Q: What does HSE06 hybrid DFT give for Si on B's site next to a vacancy of N in h-BN (space group P63/mmc) (at the measured lattice, charge +1, spin 1/2, about C2 symmetry, nucleus: B with 3 N at 1.42 to 1.45 Å, 2.48 Å from the atom with the most spin, mean of 2 alike) (remark: in a test radical the isotropic part was over 25% off the all-electron value)?
A: The smallest-magnitude principal value of the ¹¹B hyperfine tensor is 5.95 MHz, the middle ¹¹B hyperfine tensor eigenvalue (ordered by magnitude) is 6.70 MHz, the boron-11 HFC principal value (largest in magnitude) is 9.80 MHz and the core spin-polarisation contribution to the ¹¹B Fermi contact term is -0.29 MHz.